## Cs₂AgAs (Cmcm, #63)
PBEsol results
lowest optical phonon at the zone centre (negative if imaginary): 37.95 cm⁻¹

## Pd₄AuIn (C2/m, #12)
PET-MAD-S 1.6 (machine-learned potential) results
lowest optical phonon at the zone centre (negative if imaginary): 91.94 cm⁻¹

## InCrO₂ (R3̄m, #166), +1% biaxial strain in the (11-20) plane
MACE-MPA-0 (machine-learned potential) results
lowest optical phonon at the zone centre (negative if imaginary): -44.41 cm⁻¹

## AgIn2BiS2 (I-4m2)
PBEsol results
lowest optical phonon at the zone centre (negative if imaginary): 12.93 cm⁻¹

## CrCoSe₂ (P3̄1m, #162)
PBEsol results
remark: doubtful
lowest optical phonon at the zone centre (negative if imaginary): 53.18 cm⁻¹

## β1-Cu3Al (Fm-3m), +2% uniaxial strain along [001], other dimensions held
PBEsol results
lowest optical phonon at the zone centre (negative if imaginary): 152.1 cm⁻¹

## NaLi₂Zr₃Rh₃Sn₃ (Imm2, #44), at 9 GPa
HSE06 results
lowest optical phonon at the zone centre (negative if imaginary): 111.1 cm⁻¹

## InGaN2 (R3m)
GFN1-xTB (tight binding) results
lowest optical phonon at the zone centre (negative if imaginary): 52.84 cm⁻¹